- reaction AlCpI2* → AlI2* + (Cp)* on Al-terminated Ni2Al3(10-11): RPBE//rev-vdW-DF2 (remark: this method puts whole depositions too far uphill; an adsorbate's ring lies on the surface, and has nearly left its metal) reaction energy for separately adsorbed reactants and products -0.53 eV